Calculated properties

1. Al2HgO4 (I-4, tetragonal): r²SCAN shifted to the HSE06 gap long-wavelength index of refraction 1.80, ion-clamped dielectric constant 3.23, 589 nm refractive index 1.84, Δn(λ → ∞) 0.050, 589 nm birefringence 0.053, Abbe's number 23
2. Ni6AlGe (P4/mmm): r²SCAN Ni–Al nearest-neighbor distance 2.49 Å, Ni–Ge nearest-neighbor distance 2.49 Å, Ni–Ni nearest-neighbor distance 2.49 Å
3. MnGe2F6 (C2/c, monoclinic): r²SCAN+U shifted to the HSE06 gap n (λ = 589 nm, E at 6° to c) 1.66, refractive index along the b axis at 589 nm 1.67, n(589 nm) nearly ⊥ bc 1.71
4. Ga3Cu2Y2 (C2/m, monoclinic): r²SCAN Re(ε) at 633 nm -3.7, Im(ε) at 633 nm 19